First-principles data

bare Ru(0001) vs. a-HfO2 (6.7 OH/nm²), initial uptake of HfCl4 after the inhibitor diethyl disulfide (100 Pa; a full layer wherever it stays), precursor at 10 Pa / transition-state theory on r2SCAN+rVV10 (no better than guessing on published processes) (remark: this method missed its lab check on sticking probabilities; first steps on ideal surfaces, not a film's selectivity; one patch of a glass that a learned potential made; this approach missed its lab check on selectivity; uptake on HfO2 may be too high; uptake on Ru(0001) is rough) / log10 of the uptake rate on Ru(0001) over that on HfO2 (150 °C): -7.2